Computed values

Q: What does r2SCAN+rVV10 give for LaRhGe<sub>3</sub> (space group I4mm, no. 107) (in the unit cell of LaCoGe<sub>3</sub>)?
A: The density of states within about 0.2 eV of the Fermi energy is 0.293 states/eV per atom.

Q: What does HSEsol give for Ga<sub>4</sub>N<sub>3</sub>P (space group P3m1, no. 156)?
A: The cell volume per atom is 13.0 Å³ per atom.

Task: estimate the Hartree-Fock result for CsRbLi2S2 (space group P4mm) (remark: doubtful: the cell isn't fully relaxed).
Answer: cell volume per atom 27.7 Å³ per atom

Task: estimate the PET-OMat-S (machine-learned potential) result for MgZn<sub>3</sub>Sn<sub>4</sub>As<sub>8</sub> (space group P1, no. 1).
Answer: Voigt–Reuss–Hill shear modulus 26.92 GPa, aggregate Young's modulus Y (VRH) 68.15 GPa, ν<sub>VRH</sub> 0.266, speed of sound (longitudinal, polycrystalline) 4.114 km/s, v<sub>t</sub> (polycrystal) 2.323 km/s and Debye temperature (elastic) 256.6 K

Q: What does DFT (r2SCAN) give for HgZn7S8 (space group P3m1) (remark: without LO-TO splitting)?
A: The highest optical phonon frequency at Γ is 341 cm⁻¹.

Q: What does SevenNet-0 (machine-learned potential) give for Ga5P4Bi (space group R3m)?
A: The cell volume per atom is 22.7 Å³ per atom.

Q: What does rMS-RPBEl give for Pb<sub>2</sub>Ge<sub>3</sub>C (space group Cm, no. 8)?
A: The density of states within about 0.2 eV of the Fermi energy is 0.140 states/eV per atom.

Q: What does WC give for LaMn<sub>2</sub>Si<sub>2</sub> (space group I4/mmm, no. 139)?
A: The magnetic moment is 0.67 μB/atom.
As measured, it has a saturation moment per atom of 0.616 μB (ThCr2Si2 type, powder, 4.2 K, at 20 kOe, Faraday method).